First-principles data

Q: What does hybrid DFT (HSE06) give for Ga on Si's site next to interstitial Co in diamond cubic Si (Fd-3m) (charge 0, spin 1, about C3v symmetry, nucleus: Si with 3 Si at 2.35 to 2.36 Å, 1 Ga at 2.45 Å and 1 Co at 2.72 Å, 2.72 Å from the atom with the most spin, mean of 3 alike) (remark: the isotropic part lacks core polarization)?
A: The weakest principal silicon-29 hyperfine coupling is -13.2 MHz, the ²⁹Si principal hyperfine coupling constant (intermediate in magnitude) is -13.6 MHz and the ²⁹Si A-tensor eigenvalue of greatest magnitude is -15.2 MHz.

Task: estimate the hybrid DFT (HSE06) result for B on C's site next to Ge on Si's site in 4H-SiC (P63mc) (4H polytype, charge 0, spin 1/2, on the hexagonal site of Si and the quasi-cubic site of C, about C1 symmetry, nucleus: Si with 3 C at 1.89 to 1.90 Å and 1 B at 1.91 Å, 1.91 Å from the atom with the most spin, mean of 2 alike) (remark: the isotropic part lacks core polarization).
Answer: weakest principal silicon-29 hyperfine coupling 19.5 MHz, ²⁹Si principal hyperfine coupling constant (intermediate in magnitude) 19.9 MHz and ²⁹Si A-tensor eigenvalue of greatest magnitude 20.8 MHz

Q: What does hybrid DFT (HSE06) give for a Si–Hf defect pair (Si_N–Hf_Si) in β-Si3N4 (charge 0, spin 1/2, on the N site with 3 Si at a mean 1.74 Å, about C1 symmetry, nucleus: Si with 1 N at 2.03 Å and 2 Si at 2.34 to 2.35 Å, part of the defect and with the most spin) (remark: the isotropic part lacks core polarization)?
A: The weakest principal silicon-29 hyperfine coupling is -31.7 MHz, the ²⁹Si principal hyperfine coupling constant (intermediate in magnitude) is -40.7 MHz and the ²⁹Si A-tensor eigenvalue of greatest magnitude is -210 MHz.

Q: What does hybrid DFT (HSE06) give for a Si–Si defect pair (Si_Hf–Si_Hf) in m-HfO2 (charge +1, spin 1/2, about C1 symmetry, nucleus: Si with 5 O at 1.70 to 1.89 Å, part of the defect, 1.75 Å from the atom with the most spin) (remark: the isotropic part lacks core polarization)?
A: The weakest principal silicon-29 hyperfine coupling is 16.9 MHz, the ²⁹Si principal hyperfine coupling constant (intermediate in magnitude) is 18.6 MHz and the ²⁹Si A-tensor eigenvalue of greatest magnitude is 19.0 MHz.

Q: What does hybrid DFT (HSE06) give for a vanadium interstitial in zinc-blende SiGe (an ordered alloy, charge +1, spin 2, about Td symmetry, nucleus: Si with 4 Ge at 2.40 Å, 6.06 Å from the atom with the most spin, mean of 12 alike) (remark: the ground state is unsure; a mean over unlike nuclei or directions; the isotropic part lacks core polarization)?
A: The weakest principal silicon-29 hyperfine coupling is -1.62 MHz, the ²⁹Si principal hyperfine coupling constant (intermediate in magnitude) is -1.65 MHz and the ²⁹Si A-tensor eigenvalue of greatest magnitude is -2.05 MHz.

Task: estimate the hybrid DFT (HSE06) result for a H–La defect pair (H_i–La_Hf) in hafnon (HfSiO4) (charge +1, spin 1/2, about C1 symmetry, nucleus: Si with 4 O at 1.61 to 1.66 Å, 2.83 Å from the atom with the most spin) (remark: the defect's images may have set the spin's place; the isotropic part lacks core polarization).
Answer: weakest principal silicon-29 hyperfine coupling 12.1 MHz, ²⁹Si principal hyperfine coupling constant (intermediate in magnitude) 13.6 MHz and ²⁹Si A-tensor eigenvalue of greatest magnitude 14.0 MHz

Task: estimate the hybrid DFT (HSE06) result for Co incorporated on the Si sublattice in sinoite (Si2N2O) (charge 0, spin 5/2, about C1 symmetry, nucleus: Si with 1 O at 1.62 Å and 3 N at 1.71 to 1.73 Å, 3.06 Å from the atom with the most spin) (remark: the isotropic part lacks core polarization).
Answer: weakest principal silicon-29 hyperfine coupling -0.64 MHz, ²⁹Si principal hyperfine coupling constant (intermediate in magnitude) -1.08 MHz and ²⁹Si A-tensor eigenvalue of greatest magnitude -2.65 MHz

Task: estimate the hybrid DFT (HSE06) result for a K–C defect pair (K_i–C_Si) in α-quartz SiO2 (charge 0, spin 1/2, about C1 symmetry, nucleus: Si with 4 O at 1.60 to 1.64 Å, 2.67 Å from the atom with the most spin) (remark: the isotropic part lacks core polarization).
Answer: weakest principal silicon-29 hyperfine coupling -12.0 MHz, ²⁹Si principal hyperfine coupling constant (intermediate in magnitude) -12.1 MHz and ²⁹Si A-tensor eigenvalue of greatest magnitude -17.6 MHz